gas-phase dissociation Au(CNMe) → Au + CNMe, CNMe: methyl isocyanide
functional: r2SCAN-D4//ωB97X-D3(BJ)
remark: not checked against measurements
bond dissociation energy at 0 K: 1.35 eV

reaction ZrClBr2(g) → ZrBr2(g) + Cl(g)
functional: r2SCAN-D4//ωB97X-D3(BJ)
remark: not checked against measurements
bond dissociation energy at 0 K: 5.26 eV

reaction Ta(GeH3)Cl4(g) → Ta(GeH3)Cl3(g) + Cl(g)
functional: B2GP-PLYP-D3(BJ)//ωB97X-D3(BJ)
remark: not checked against measurements
bond dissociation energy at 0 K: 3.97 eV

the gas-phase dissociation CoCl2(OH) → CoCl(OH) + Cl
functional: r2SCAN-D4//ωB97X-D3(BJ)
remark: not checked against measurements
bond dissociation energy at 0 K: 2.67 eV

gas-phase dissociation MoCl3(NEt2) → MoCl2(NEt2) + Cl
functional: r2SCAN-D4//ωB97X-D3(BJ)
remark: not checked against measurements
bond dissociation energy at 0 K: 3.61 eV

gas-phase dissociation TeMe(SiH3) → Te(SiH3) + CH3
functional: ωB97M-V//ωB97X-D3(BJ)
remark: not checked against measurements
bond dissociation energy at 0 K: 2.17 eV

gas-phase dissociation Rh(acac) → Rh + acac, acac: acetylacetonato
functional: B2GP-PLYP-D3(BJ)//ωB97X-D3(BJ)
remark: not checked against measurements; a ground state's spin is unsure; an atom's spin-orbit lowering may be too small
bond dissociation energy at 0 K: 3.32 eV

reaction FeCl(CO)2(g) → Fe(CO)2(g) + Cl(g)
functional: r2SCAN-D4//ωB97X-D3(BJ)
remark: not checked against measurements; the double hybrid and the other functionals disagree; a ground state's spin is unsure
bond dissociation energy at 0 K: 4.38 eV

the gas-phase dissociation SnHF2 → SnHF + F
functional: CCSD(T)//ωB97X-D3(BJ)
remark: not checked against measurements
bond dissociation energy at 0 K: 3.48 eV

reaction BCl2(OH)(g) → BCl2(g) + OH(g)
functional: r2SCAN-D4//ωB97X-D3(BJ)
remark: not checked against measurements
bond dissociation energy at 0 K: 6.03 eV

the gas-phase dissociation TaHCl4 → TaHCl3 + Cl
functional: PBE0-D3(BJ)//ωB97X-D3(BJ)
remark: not checked against measurements
bond dissociation energy at 0 K: 4.00 eV

dissociation of gaseous LiCl into Li and Cl atoms
functional: B2GP-PLYP-D3(BJ)//ωB97X-D3(BJ)
remark: not checked against measurements
bond dissociation energy at 0 K: 4.70 eV

Ta(NH2)(g) dissociating to Ta(g) and NH2(g)
functional: CCSD(T)//ωB97X-D3(BJ)
remark: not checked against measurements; an atom's spin-orbit lowering may be too small
bond dissociation energy at 0 K: 3.90 eV

reaction Cd(OH)2(g) → Cd(OH)(g) + OH(g)
functional: ωB97M-V//ωB97X-D3(BJ)
remark: not checked against measurements
bond dissociation energy at 0 K: 3.53 eV

reaction PO2I(g) → PO2(g) + I(g)
functional: CCSD(T)//ωB97X-D3(BJ)
remark: not checked against measurements
bond dissociation energy at 0 K: 2.14 eV

reaction FeF2(CO)4(g) → FeF2(CO)3(g) + CO(g)
functional: PBE0-D3(BJ)//ωB97X-D3(BJ)
remark: not checked against measurements; a ground state's spin is unsure
bond dissociation energy at 0 K: 0.10 eV